First-principles data

Formula  Case  Theory  Remark  Result
Si dangling bond bonded to two O atoms and one Si atom near the interface between SiO2 and Si(001) in model 2  0.9 Å into the amorphous SiO2 from interface 1, total charge 0, reaction: Si-H + HF → Si-F + H2  r2SCAN + transition-state theory with a kT/h prefactor  one path at one site in one model; the reactants have a lower arrangement; not checked against measurements  log10 of the forward rate constant (s⁻¹) from the ZPE-corrected barrier at 125 °C -0.3; log10 of the forward rate constant (s⁻¹) from the ZPE-corrected barrier at 400 °C 5.3
near-interface Si dangling-bond defect backed by one N and two C at nitrided SiO2 on 4H-SiC(11-20)  0.6 Å into the 4H-SiC from interface 1, total charge 0, reaction: Si• + NH3 → Si-NH2 + H  HISS + transition-state theory with a kT/h prefactor  one path at one site in one model; the bonds that change differ from those named; not checked against measurements  log10 of the forward rate constant (s⁻¹) from the ZPE-corrected barrier at 125 °C -1.7; log10 of the forward rate constant (s⁻¹) from the ZPE-corrected barrier at 400 °C 4.5; base-10 logarithm of the reverse rate constant (s⁻¹) including zero-point energy at 125 °C 6.8; base-10 logarithm of the reverse rate constant (s⁻¹) including zero-point energy at 400 °C 9.5